{"compound": "anatase (TiO2)", "system": "titanium vacancy (V(Ti)), lowest formation energy configuration for each q", "method": "DD-r2SCAN", "remark": "not checked against measurements", "relaxation volume of the defect with charge -4, electron chemical potential at the VBM [Å3]": 3.4, "relaxation volume at charge -4, Fermi level at the bottom of the conduction band [Å3]": 4.4, "dΔE_f/dε for (001) in-plane biaxial strain (positive in tension), q = -4, ε_F = 0 at the VBM [meV/%]": -388, "strain derivative of the defect formation energy under uniaxial tension along [100], charge state -4, Fermi level at the VBM [meV/%]": -156}
{"compound": "gaseous FeF", "system": "name: iron monofluoride", "method": "B2GP-PLYP-D3(BJ)//ωB97X-D3(BJ)", "remark": "not checked against measurements; a ground state's spin is unsure", "ionisation energy (vertical) [eV]": 8.32, "adiabatic ionisation energy [eV]": 8.22, "E(neutral) − E(anion) with both at the neutral equilibrium geometry [eV]": 1.28, "EA_adiab [eV]": 1.32}
{"compound": "hexagonal SiC (4H, P6₃mc) with 1.3×10²¹ P atoms/cm³ occupying 2.78% of the C positions", "system": "periodically repeated neutral dopants, h site coordinated by 4 Si, r2SCAN lattice constants of the pristine host, site symmetry 3m, no SOC", "method": "HSE06 on r2SCAN geometries", "remark": "not checked against measurements; another form is close in energy, and other methods may prefer it", "Fermi velocity relative to that of the undoped band, corrected for supercell zone folding": 1, "spectral weight retained by the unfolded band at E_F [%]": 93, "P character of the band at the Fermi surface [%]": 3.3, "projected weight of the undoped band on the atom to be replaced, at the Fermi surface [%]": 0.7}
{"compound": "cubic Mo", "space_group": "Im-3m", "system": "free-standing 1.1 nm thick (100) film, 7-atomic-layer-thick film", "method": "r2SCAN meta-GGA", "remark": "this method missed its lab check on elements' work functions; magnetic here, unlike the bulk, perhaps spuriously", "WF [eV]": 3.78}
{"compound": "loss of one F atom from adsorbed Ti(NH2)F3 to the N/Ti-terminated TiN(100) surface, leaving Ti(NH2)F2* and F*", "method": "r2SCAN+rVV10//rev-vdW-DF2", "remark": "this method puts whole depositions too far uphill", "ΔE_rxn (species adsorbed separately) [eV]": 1.29}
{"compound": "3C-SiC", "system": "vacancy on C's site, defect charge of +2", "method": "GGA-PBEsol", "remark": "from a small supercell, whose images affect the defect strongly; a lower structure may have been missed; this charge state may not be the stable one", "silicon–vacancy separation for the 4 closest silicon atoms [Å]": 2.00}
{"compound": "a-AlOF", "system": "reaction AlCl2* + F* → Al vacancy + AlFCl2(g) at a top Al atom (originally bonded to 4 F and 2 O), 1.39 nm² supercell with the surface rebuilt", "method": "r2SCAN+rVV10", "remark": "not checked against measurements; a state may be metastable; one site of one small amorphous model", "energy cost of releasing the etch product from the surface into the gas phase [eV]": 5.33}
{"compound": "gaseous SiF3(OSiMe3)", "method": "PBE0-D3(BJ)", "molecular dipole [D]": 3.05, "energy of the highest occupied molecular orbital [eV]": -8.71, "theoretical E_LUMO − E_HOMO [eV]": 8.27, "ZPE [kJ mol⁻¹]": 330.2, "standard molar entropy at 298 K [J/(mol K)]": 476, "strongest infrared absorption peak, harmonic wavenumber [cm⁻¹]": 1161}
{"compound": "BCl3 on amorphous Al2O3 with 7.2 OH/nm²", "system": "not dissociated, surface concentration 0.90E14 cm-2", "method": "r2SCAN+rVV10", "remark": "one small patch, and a learned potential made the glass; the surface is metastable, as it has a lower form; a bond of the surface opens", "slab deformation energy [eV]": 0.46, "adsorbate distortion energy [eV]": 1.47, "E_int between the deformed adsorbate and surface [eV]": -3.80, "ΔE_c,nl on adsorption (nonlocal dispersion term) [eV]": -0.35, "zero-point energy change upon adsorption (ΔZPE) [eV]": 0.03, "largest harmonic wavenumber of the adsorbed species [cm⁻¹]": 893}
{"compound": "the reaction Ru(PhEt)(chd)* → Ru(cyclo[C(CHCH3)CHCHCHCHCH])(chd)* + H* on Ru(0001) precovered with 5.0 H per nm²", "system": "1.59 nm² cell, PhEt: ethylbenzene, chd: 1,3-cyclohexadiene", "method": "harmonic transition-state theory on RPBE//rev-vdW-DF2", "remark": "the search may have missed a lower arrangement of the layer; may be too fast, as any rise to the separated fragments isn't counted; the reactant is unbound in this method, so this means little", "log10 of the rate constant of the forward reaction in s⁻¹ at 200 °C": 9.0, "log10 of the rate constant of the forward reaction in s⁻¹ at 300 °C": 9.8, "log10 of the rate constant of the forward reaction in s⁻¹ at 400 °C": 10.3}
{"compound": "the La adatom on Si-terminated ThSi2-type LaSi2(101)", "system": "ideal cut", "method": "RPBE + transition-state theory with r2SCAN vibrations", "remark": "the same calculation in r2SCAN missed its lab check on pure metals' adatoms; its lowest form is Si vacancy plus Si adatom plus La adatom; a lower path may exist; a lower form of the defect may exist; another, rearranged cut of this plane is lower; this ideal face wouldn't be stable in equilibrium", "log10 D of the defect itself, not weighted by its concentration, in cm²/s at 300 °C across [010]": -21.4}
{"compound": "a regular Hf-O bond near the interface of amorphous HfO2 on amorphous InGaZnO4", "system": "2.3 Å into the amorphous HfO2 from interface 1, total charge 0, reaction: Hf-O + H2 → Hf-H + H-O", "method": "r2SCAN + transition-state theory with a kT/h prefactor", "remark": "one path at one site in one model; not checked against measurements", "base-10 logarithm of the zero-point-corrected forward rate in s⁻¹ at 125 °C": 9.3, "base-10 logarithm of the zero-point-corrected forward rate in s⁻¹ at 400 °C": 11.0, "log10 of the ZPE-corrected reverse rate constant in s⁻¹ at 125 °C": 10.1, "log10 of the ZPE-corrected reverse rate constant in s⁻¹ at 400 °C": 11.5}
{"compound": "loss of NH2 from MgCl(NH2) to give MgCl in the gas phase", "method": "PBE0-D3(BJ)//ωB97X-D3(BJ)", "remark": "not checked against measurements", "0 K bond dissociation energy [eV]": 3.33}
{"compound": "silanol-terminated SiO2 (α-cristobalite, (101) face) with 4.9 single ≡Si–OH sites per nm²", "system": "C atom (in C3H9NSi; bonded to 3 H and N; one of 2 alike) of the adsorbed product of the step O-SiMe2(NMe2)* + H → O-SiMe(NMe2)* + CH4 (earlier: SiMe2(NMe2)2 binds at O-H and loses NMe2 as HNMe2), coverage = 0.61/nm2", "method": "HSE06 ΔSCF on r2SCAN+rVV10 geometries", "remark": "not checked against measurements; the product may have lower forms", "C 1s core-electron binding energy shift (ΔCEBE) from C with 3 H and one N as bonded neighbors in an isolated Me2Si(NMe2)2 molecule [eV]": 0.22}
{"compound": "clean GaAs(110)", "system": "reaction AsH3(g) → AsH2* + H* (dissociative adsorption; AsH2 goes to the Ga atom and H to the As atom) at two bonded surface atoms (bare Ga and bare As), 1.35 nm² cell", "method": "transition-state theory on r2SCAN+rVV10", "remark": "this method missed its lab check on barriers", "common logarithm of the barrier-crossing frequency per free site, in s⁻¹, from the gas at 1 Torr and 400 °C": -1.6, "common logarithm of the barrier-crossing frequency per free site, in s⁻¹, from the gas at 1 Torr and 550 °C": -0.7, "common logarithm of the barrier-crossing frequency per free site, in s⁻¹, from the gas at 1 Torr and 700 °C": -0.2, "lg(k/s⁻¹), adsorbed state → TS, at 400 °C": 4.2, "lg(k/s⁻¹), adsorbed state → TS, at 550 °C": 5.7, "lg(k/s⁻¹), adsorbed state → TS, at 700 °C": 6.7}
{"compound": "OH adlayer on the Si-terminated Mo3Si(110) surface", "system": "1.35 nm² of surface per periodic cell", "method": "rev-vdW-DF2", "remark": "not checked against measurements; the surface itself rearranges", "average formation energy per adsorbate at a coverage of 11.8 nm⁻², relative to gas-phase H2O and H2 [eV]": -0.85, "average formation energy per adsorbate at a coverage of 14.8 nm⁻², relative to gas-phase H2O and H2 [eV]": -0.75, "average formation energy per adsorbate at a coverage of 20.7 nm⁻², relative to gas-phase H2O and H2 [eV]": -0.57}
{"compound": "isolated system of one neutral beryllium atom and one neutral argon atom", "system": "lowest electronic state found, unrestricted calculation", "method": "scalar-relativistic r2SCAN", "⟨S²⟩ at 0.07 Å": 6.00, "⟨S²⟩ at 0.1 Å": 6.00, "⟨S²⟩ at 0.125 Å": 2.03, "⟨S²⟩ at 0.15 Å": 2.01, "⟨S²⟩ at 0.2 Å": 2.00, "⟨S²⟩ at 0.25 Å": 2.00}
{"compound": "a-Si3N4 surface bearing 4.3 NH2 groups and 4.3 NH groups per nm²", "system": "bis(ethylcyclopentadienyl)ruthenium adsorbed on a full inhibitor layer of 2,2,6,6-tetramethyl-3,5-heptanedione (enol) (bound by Hthd + NH2* → C11H19O2* + NH3; 1.7 per nm²), cell footprint 1.16 nm²", "method": "r2SCAN+rVV10", "remark": "not checked against measurements; one patch of a glass that a learned potential made; the slab has a lower form", "E_ads of the molecule (negative = bound) [eV]": -0.78}
{"compound": "gas-phase reaction Ru(CH2CHCH2)2(cod) → Ru(cod) + CH2CHCH2CH2CHCH2", "system": "cod: 1,5-cyclooctadiene", "method": "ωB97M-V//PBE0-D3(BJ)", "remark": "not checked against measurements", "enthalpy change for the reaction at 298 K [kJ mol⁻¹]": 273.8}
{"compound": "hexagonal YPt2Sn", "space_group": "P63/mmc", "system": "geometry optimized at the r²SCAN level", "method": "r2SCAN with spin–orbit coupling + Boltzmann transport with a constant mean free path", "remark": "the same calculation in r2SCAN missed its lab check; so anisotropic that a polycrystal's value can lie far from the mean", "apparent carrier conc. n_Hall at 295 K (from magnitude of avg. R_H) [×10²² cm⁻³]": 1.89, "Hall mobility per nm of mean free path at 295 K [cm²/Vs]": 2.08}
{"compound": "gas-phase reaction CHCF → CCF + H", "method": "ωB97M-V//PBE0-D3(BJ)", "enthalpy change for the reaction at 298 K [kJ mol⁻¹]": 556.7}
{"compound": "amorphous In2O3", "system": "O atom (bonded to 3 In; 3.22 Å from the defect) at interstitial H (charge +1; as a hydroxyl; nearest metals In at 2.5 Å, In at 2.6 Å, In at 2.9 Å, In at 3.1 Å and In at 3.3 Å)", "method": "r2SCAN meta-GGA", "remark": "not checked against measurements; a learned potential made the glass; the structure isn't a minimum in HSE06; without the cell's charged background, about 0.2 eV higher per unit of positive charge; with the core hole its sign may differ", "O 1s binding energy shift in the initial-state approximation, relative to the O mean in the pristine film [eV]": -0.13, "O 1s BE shift (initial state only, same atom, defective minus pristine) [eV]": 0.19}
{"compound": "single Ga impurity on a subsurface Co site 4.0 Å deep in ferromagnetic Co(0001)", "method": "rev-vdW-DF2", "remark": "this method missed its lab check on pure metals", "substitution energy ΔE_sub (Ga source: GaH3 gas minus 3/2 H2, Co sink: bulk ferromagnetic Co) [eV]": -1.85}
{"compound": "a-SiCN:H with 39 at.% H (modeled as Si36N22C28H54)", "system": "reaction Si-H + CH3OH → Si-OCH3 + H2 of one molecule with one Si-H bond, at one 1.49 Å bond picked for a low transition state, with the attacked Si bonded to 1 H, 2 N and 1 C, and the leaving H to 1 Si, with the molecule beside it, before it reacts", "method": "r2SCAN+rVV10", "remark": "the glass is a bond-switching model", "partial charge of the attacked silicon from Bader analysis [e]": 2.89, "q_Bader(leaving H) [e]": -0.69, "Bader charge on the O atom of the molecule [e]": -1.18, "Bader charge of the transferred hydrogen [e]": 0.60}